HSE06-D3(BJ)//r²SCAN+rVV10 predicts that the reaction SiH3(NiPr2) → SiH3* + NiPr2* (dissociative adsorption) on pristine AlN(10-10) surface (0.93 nm² surface cell) (remark: r2SCAN+rVV10 missed its lab check on barriers; a barrierless path may exist; a lower path may exist) has an activation barrier (from the adsorbed state) of 0.54 eV, a transition-state energy (relative to the separated reactants) of -1.36 eV, a reverse barrier of 1.19 eV and an overall barrier (largest rise from any state to a later one) of 0.54 eV.